DFT results

am-InGaZnO₄, Zn atom (neighbours O at 1.90, 1.99 and 2.12 Å; H at 1.76 Å; nearest metal Ga at 2.86 Å; 1.76 Å from the defect) at an O vacancy holding one H (charge 0; as H on metal; the missing O was bonded to 1 Ga and 2 Zn; nearest metals Ga at 1.9 Å, Zn at 1.9 Å, Zn at 2.2 Å, Zn at 3.4 Å and Ga at 3.8 Å)
functional: HSE06 on r²SCAN geometries
remark: not checked against measurements; a learned potential made the glass; it may ionize in a larger cell; the isotropic part lacks core polarization; this form is never the stable one in HSE06
isotropic HFCC of ⁶⁷Zn: 36.9 MHz
⁶⁷Zn hyperfine coupling Axx (smallest-magnitude principal value): 34.3 MHz
⁶⁷Zn hyperfine tensor eigenvalue of second-largest magnitude: 35.5 MHz
largest-magnitude principal value of the ⁶⁷Zn hyperfine tensor: 41.0 MHz

amorphous phase of In-Ga-Zn-O with 2:1:3 cation stoichiometry, Zn atom (neighbours O at 1.94, 1.95, 1.97 and 2.06 Å; nearest metal In at 3.06 Å; 2.56 Å from the defect) at an O vacancy with one H 2.1 Å away (charge 0; as H on metal; the missing O was bonded to 2 In, 1 Ga and 1 Zn; the metals nearest to the vacant site are In at 1.7 Å, In at 1.8 Å, Ga at 2.5 Å, Zn at 2.6 Å and Zn at 3.2 Å)
functional: r²SCAN
remark: not checked against measurements; a learned potential made the glass; the isotropic part lacks core polarization; this form is never the stable one in HSE06
isotropic HFCC of ⁶⁷Zn: -8.3 MHz
⁶⁷Zn hyperfine coupling Axx (smallest-magnitude principal value): -7.1 MHz
⁶⁷Zn hyperfine tensor eigenvalue of second-largest magnitude: -8.9 MHz
largest-magnitude principal value of the ⁶⁷Zn hyperfine tensor: -8.9 MHz